formula, space group, system, functional, interatomic distance of the most elongated Al-N neighbor pair at 0% applied shear strain [Å], interatomic distance of the most elongated Al-N neighbor pair at 1.4% applied shear strain [Å], interatomic distance of the most elongated Al-N neighbor pair at 3.5% applied shear strain [Å], interatomic distance of the most elongated Al-N neighbor pair at 7% applied shear strain [Å], interatomic distance of the most elongated Al-N neighbor pair at 10.5% applied shear strain [Å], interatomic distance of the most elongated Al-N neighbor pair at 14% applied shear strain [Å]
AlN, No. 186, "ordered alloy formed by replacing 1 out of every 6 Al atoms with Y, B4 parent lattice, cell formula Al5YN6, cell symmetry P31m, total charge 0, shear plane (10-10), shear direction [-12-10], all other stresses zero", r2SCAN, 1.845, 1.850, 1.857, 1.871, 1.887, 1.904